DFT results

1. VRuIrGa in F-43m: DFT-PBEsol bulk modulus 262 GPa
2. PbAg$_{2}$SiS$_{2}$Se$_{2}$ in C2: DFT-PBEsol bulk modulus 43 GPa
3. Ti2ZnSn in P4/mmm: PET-MAD-S 1.6 (machine-learned potential) bulk modulus 109 GPa
4. cadmium zirconium nitride (CdZr$_{2}$N) in R3m, no. 160: DFT-PBEsol bulk modulus 128 GPa
5. PdSn$_{2}$ intermetallic in Pnnm, no. 58: PET-MAD-S 1.6 (machine-learned potential) bulk modulus 79 GPa
6. Y2HfP3 in P-3m1: PET-OMAD-S (machine-learned potential) bulk modulus 104 GPa
7. zirconium platinum nickel germanide (Zr$_{4}$Pt$_{3}$NiGe$_{4}$) in R3m, no. 160: DFT-PBEsol bulk modulus 156 GPa
8. lanthanum platinum palladium phosphide (La$_{2}$PtPdP$_{2}$) in P$\bar{6}$m2, no. 187: hybrid DFT (HSE06) bulk modulus 117 GPa